Computed values

formula & system & functional & remark & result \\
\hline
gas-phase reaction Sc(OiPr)3 + H2O → Sc(OH)(OiPr)2 + iPrOH & - & PBE0-D3(BJ) & not checked against measurements; the saddle lies below the separated products; the reactants first form a complex; the barrier from the reactants' complex may be much higher & activation enthalpy at 298 K (one step, from separated reactants) -78.4 kJ/mol; activation entropy at 298 K and 1 bar (one step, from separated reactants) -184 J/(mol K) \\
Mo growth on Mo(111) by thermal ALD, half-cycle A: MoCl4, half-cycle B: H2O & doses: 10 Pa for 2 s then 100 Pa for 10 s, with 5 s purges & a mean-field microkinetic model on r2SCAN+rVV10//rev-vdW-DF2 (worse than guessing on published processes) & this model missed its lab check; saturation is unsure, as dense layers rebuild the surface; no growth of Mo, with solid MoO2 favoured; that may be false, as this functional puts deposition too far uphill & net Mo growth per cycle (200 °C) 0.00 atoms/nm²; net Mo growth per cycle (300 °C) 0.00 atoms/nm²; net Mo growth per cycle (400 °C) 0.00 atoms/nm² \\
OH-terminated a-MoO3 (4.1 OH/nm²) as a model for molybdenum native oxide & reaction O-H* + MoO2Cl2 → O-MoO2Cl* + HCl at a full inhibitor layer of 3-hexyne (bound by hexyne + H* → C6H11*; 2.7 per nm²), less one molecule per cell,, 1.46 nm² surface unit cell, gas-phase pressure of 10 Pa & transition-state theory on rev-vdW-DF2//r2SCAN+rVV10 & not checked against measurements; from a constrained structure, not a true saddle; one patch of a glass that a learned potential made; the products lie above the transition state; with estimated vibrations & log10 of the net rate per site in s⁻¹, ignoring competing reactions (250 °C) -2.5; log10 of the net rate per site in s⁻¹, ignoring competing reactions (400 °C) -2.2; log10 of the net rate per site in s⁻¹, ignoring competing reactions (550 °C) -1.9 \\
amorphous In-Zn mixed oxide with a molar In-to-Zn ratio of 1:5 & O atom (bonded to 5 Zn; to 1 In and 3 Zn without the defect; 3.52 Å from the defect) at interstitial H (charge +1; as a hydroxyl; nearest metals Zn at 2.4 Å, Zn at 2.4 Å, Zn at 2.4 Å, Zn at 2.5 Å and Zn at 2.5 Å) & HSE06 on r2SCAN geometries & such values missed their lab check; a learned potential made the glass & quadrupole coupling C_Q of ¹⁷O -1.60 MHz \\